{"compound": "Ta₂FeRh₉", "space_group": "P4/mmm, #123", "method": "DFT (r2SCAN)", "g(EF) [per eV per atom]": 0.61}
{"compound": "CsUTe₂Cl", "space_group": "P2₁/m, #11", "method": "r2SCAN+rVV10", "net spin moment [μB/atom]": 0.00}
{"compound": "CsCu₂Sc₃Te₆", "space_group": "C2/m, #12", "method": "r2SCAN+rVV10", "mean net atomic charge of Cs from Bader analysis [e]": 0.80, "mean net atomic charge of Cu from Bader analysis [e]": 0.14, "mean net atomic charge of Sc from Bader analysis [e]": 1.68, "mean net atomic charge of Te from Bader analysis [e]": -1.02}
{"compound": "Mg₃Rh₃Si₈", "space_group": "F4̄3m, #216", "method": "DFT (r2SCAN)", "imaginary dielectric function ε2 (interband only) at 3 eV": 17, "imaginary dielectric function ε2 (interband only) at 5 eV": 11}
{"compound": "LiYb₂OsO₆", "space_group": "P2₁/c, #14", "method": "DFT (r2SCAN)", "net spin moment [μB/atom]": 0.00}
{"compound": "TlBa₂ReN₄", "space_group": "P2₁/m, #11", "method": "DFT (r2SCAN)", "minimum Re–N interatomic distance [angstrom]": 1.79, "minimum Tl–N interatomic distance [angstrom]": 2.43, "minimum Ba–N interatomic distance [angstrom]": 2.70}
{"compound": "LaNi4Ga", "space_group": "Cmmm", "method": "DFT (r2SCAN)", "La-5d N(EF) per eV per La atom": 0.30, "La-4f N(EF) per eV per La atom": 0.035, "Ni-3d N(EF) per eV per Ni atom": 0.35, "Ga-4s N(EF) per eV per Ga atom": 0.019, "Ga-4p N(EF) per eV per Ga atom": 0.24}
{"compound": "Li₂UMo₂O₁₀", "space_group": "P1̄, #2", "method": "DFT (r2SCAN)", "elastic stiffness C24 [GPa]": -5.3, "elastic stiffness C25 [GPa]": -3.2, "elastic stiffness C26 [GPa]": 3.1, "elastic stiffness C34 [GPa]": -7.6, "elastic stiffness C35 [GPa]": -2.4, "elastic stiffness C36 [GPa]": 5.3}
{"compound": "Tl₂Mn₂InS₆", "space_group": "C2/m, #12", "method": "DFT (r2SCAN)", "Js [T]": 0.32, "degree of spin polarisation at the Fermi energy [%]": 100}
{"compound": "MgPu₂O₈", "space_group": "C2/m, #12", "method": "DFT (r2SCAN)", "splitting between the top valence band and the next same-spin band [eV]": 0.00}
{"compound": "PrPdSb₂", "space_group": "P4/nmm, #129", "method": "r2SCAN+rVV10", "plasma energy [eV]": 3.87, "RMS Fermi velocity [×10⁵ m/s]": 4.73, "λ × ρ0 [×10⁻¹⁶ Ω m²]": 17.9, "minimum plasma energy ħω_p [eV]": 2.34, "maximum plasma energy ħω_p [eV]": 4.44, "figure of merit ρλ along the optimal transport axis [×10⁻¹⁶ Ω m²]": 13.9}
{"compound": "Ca₃AuSn₃Bi₂", "space_group": "P6̄2m, #189", "method": "r2SCAN+rVV10", "mean net atomic charge of Ca from Bader analysis [e]": 1.40, "mean net atomic charge of Au from Bader analysis [e]": -1.17, "mean net atomic charge of Sn from Bader analysis [e]": -0.22, "mean net atomic charge of Bi from Bader analysis [e]": -1.18}